## B20 AlPt, external pressure of 6 GPa
PW91 results
atomic volume: 14 Å³ per atom